Q: What does DFT (PBEsol) give for orthorhombic CuAu₃ (#65)?
A: The formation energy is 0.01 eV/atom.
In the lab, CuAu3 (phase not stated) shows a formation enthalpy of -16.1 kJ/mol, or -0.0417 eV/atom (298 K).

Task: estimate the DFT-LDA result for trigonal Sn₂Ti₆O (#164) (remark: doubtful: it includes the strain energy of another functional's geometry).
Answer: formation energy -1.02 eV/atom

Q: What does DFT (r2SCAN) give for rhombohedral GaMg₃La₄ (#166) (under uniaxial strain of +1.5% in the [11̄00] direction)?
A: The calculated band gap E_g is 0.00 eV.

Q: What does r2SCAN+D3(BJ)-ATM give for Rb6OTe2 (Fm-3m)?
A: The V/N is 36.8 Å³ per atom.